First-principles data

Formula; Space group; System; Method; Remark; Result
cubic Pd2CoSn; #216; -; SevenNet-0 (machine-learned potential); -; formation energy -0.21 eV/atom
orthorhombic CCl2F3I; #64; under uniaxial strain of +2.4% in the [001] direction, other dimensions fixed; HSE06+D3(BJ); doubtful; electron effective mass 3.04 m_e